First-principles data

We ran HSE on Co₂GaY₂ in #71 and found that its mean atomic volume is 18.2 Å³ per atom.
We ran PET-OMAD-S (machine-learned potential) on BCaN₃Sr₂ in #123 and found that its mean atomic volume is 16.1 Å³ per atom.
We ran vdW-DF-cx on ordered HfTiGe₀.₅Si₀.₅ in #99 and found that its mean atomic volume is 17.1 Å³ per atom.
When AgTi₂ in #139 (-1% uniaxial strain along [001]) is calculated with LAK, the mean atomic volume is 18.0 Å³ per atom.